Simulation summary

Task: estimate the r²SCAN result for TaAl(111) in No. 65.
Answer: E_vac − E_F 4.65 eV

Q: What does r²SCAN give for Ba3Ru2O9(10-14) in No. 167?
A: The E_vac − E_F is 4.79 eV.